aqueous-phase [V(NO3)(H2O)5]2+, capped trigonal prismatic, triplet, ligand bound by 2 O; ligand, in any protonation state: nitrate by B3LYP-D4/C-PCM with 12 explicit outer waters → mean vanadium–ligand oxygen bond length 2.180 angstrom, V–water bond distance (avg.) 2.075 angstrom, number of hydrogen bonds donated to outer-sphere water molecules 10, number of HOH···solute hydrogen bonds from the outer waters 3